DFT results

GB diffusion of Re in the Σ5 (210)[001] symmetric tilt GB of fcc Ir
functional: RPBE
remark: the same calculation in r2SCAN missed its lab check
migration energy of the Re–vacancy pair on Ir sites along [001]: 1.90 eV
migration energy of the Re–vacancy pair on Ir sites along [1-20]: 1.95 eV
diffusion barrier of the Re interstitial or interstitialcy along [001]: 1.51 eV
diffusion barrier of the Re interstitial or interstitialcy along [1-20]: 1.69 eV